Simulation summary

Formula & Space group & Method & Conduction-band density-of-states effective mass [m_0] & Conduction-band effective DOS at room temperature [cm^-3] & gap to the next-higher conduction band in the same spin channel [eV] & Effective mass of holes [m_0] & Hole DOS effective mass [m_0] & Effective DOS N$_v$ (T = 300 K) [cm^-3] \\
\hline
cubic Cr$_3$B$_7$O$_{13}$Cl & #219 & r²SCAN+U & 21 & 2.4e+21 & 0.00 & 34 & 33 & 4.7e+21 \\